Computed values

Compound  System  Theory  Remark  +1/0 CTL relative to the Si0.75Ge0.25 VBM [eV]
SiO2 on pseudomorphic Si0.75Ge0.25(110) with the in-plane lattice constant of Si  Si dangling bond (backed by three Si, a centre of the Pb family) near the interface, 1.0 Å from interface 1 on the Si0.75Ge0.25 side  HISS  one site in one model; one charge is only metastable; the same calculation in HSE06 failed its lab check on Si and SiC  -0.10